DFT results

* cubic K$_2$SrNi(NO$_2$)$_6$ (Fm-3, no. 202): r2SCAN+U shifted to the HSE06 gap zero-frequency electronic refractive index 1.67, high-frequency relative permittivity 2.80, RI at 589 nm 1.70, Abbe no. 32, threshold energy for direct absorption of 1 per micrometer 3.90 eV, calculated onset energy in excess of the band gap E$_g$ 0.11 eV
* triclinic CuS$_3$I (P1, no. 1): r2SCAN+rVV10 shifted to the HSE06 gap zero-frequency electronic refractive index 2.50, high-frequency relative permittivity 6.26, RI at 589 nm 2.77, long-wavelength refractive-index anisotropy 0.382, refractive-index anisotropy at 589 nm 0.525, threshold energy for direct absorption of 1 per micrometer 2.65 eV
* Ba2IrH5 (I4mm): r2SCAN shifted to the HSE06 gap zero-frequency electronic refractive index 2.76, high-frequency relative permittivity 7.64, RI at 589 nm 2.22, long-wavelength refractive-index anisotropy 0.378, refractive-index anisotropy at 589 nm 0.494, threshold energy for direct absorption of 1 per micrometer 0.80 eV
* monoclinic K$_2$NHS$_2$O$_7$ (P2$_1$/c, no. 14): r2SCAN shifted to the HSE06 gap zero-frequency electronic refractive index 1.53, high-frequency relative permittivity 2.34, RI at 589 nm 1.54, long-wavelength refractive-index anisotropy 0.047, refractive-index anisotropy at 589 nm 0.049, Abbe no. 76
* cubic Fr$_2$NbCl$_6$ (Fm-3m, no. 225): r2SCAN+rVV10 shifted to the HSE06 gap zero-frequency electronic refractive index 1.90, high-frequency relative permittivity 3.61, RI at 589 nm 1.68, threshold energy for direct absorption of 1 per micrometer 1.70 eV, calculated onset energy in excess of the band gap E$_g$ 0.05 eV, threshold energy for direct absorption of 10 per micrometer 1.70 eV
* cubic Rb$_2$AgFeF$_6$ (Fm-3m, no. 225): r2SCAN+U shifted to the HSE06 gap zero-frequency electronic refractive index 1.58, high-frequency relative permittivity 2.48, RI at 589 nm 1.60, Abbe no. 29, threshold energy for direct absorption of 1 per micrometer 4.37 eV, calculated onset energy in excess of the band gap E$_g$ 0.90 eV
* rhombohedral Li$_4$Y$_3$SbSe$_8$ (R-3m, no. 166): r2SCAN shifted to the HSE06 gap zero-frequency electronic refractive index 2.71, high-frequency relative permittivity 7.37, RI at 589 nm 3.02, long-wavelength refractive-index anisotropy 0.150, refractive-index anisotropy at 589 nm 0.243, threshold energy for direct absorption of 1 per micrometer 2.83 eV
* tetragonal RbK3Mn2F12 (P-4m2): r2SCAN+U shifted to the HSE06 gap zero-frequency electronic refractive index 1.52, high-frequency relative permittivity 2.31, RI at 589 nm 1.54, long-wavelength refractive-index anisotropy 0.000, refractive-index anisotropy at 589 nm 0.000, Abbe no. 45
* monoclinic YMnCrO5 (P2_1/c, monoclinic): r2SCAN+U shifted to the HSE06 gap zero-frequency electronic refractive index 2.53, high-frequency relative permittivity 6.38, RI at 589 nm 2.79, long-wavelength refractive-index anisotropy 0.321, refractive-index anisotropy at 589 nm 0.908, threshold energy for direct absorption of 1 per micrometer 1.74 eV
* C3H5NO (P21/c): r2SCAN+rVV10 shifted to the HSE06 gap zero-frequency electronic refractive index 1.63, high-frequency relative permittivity 2.64, RI at 589 nm 1.65, long-wavelength refractive-index anisotropy 0.192, refractive-index anisotropy at 589 nm 0.206, Abbe no. 31
* Au(SeO3)Cl (P-1): r2SCAN+rVV10 shifted to the HSE06 gap zero-frequency electronic refractive index 2.13, high-frequency relative permittivity 4.52, RI at 589 nm 2.23, long-wavelength refractive-index anisotropy 0.358, refractive-index anisotropy at 589 nm 0.440, Abbe no. 12
* orthorhombic BaGdAuSe$_2$S (Cmcm, no. 63): r2SCAN+rVV10 shifted to the HSE06 gap zero-frequency electronic refractive index 2.68, high-frequency relative permittivity 7.18, RI at 589 nm 2.94, long-wavelength refractive-index anisotropy 0.058, refractive-index anisotropy at 589 nm 0.093, threshold energy for direct absorption of 1 per micrometer 2.47 eV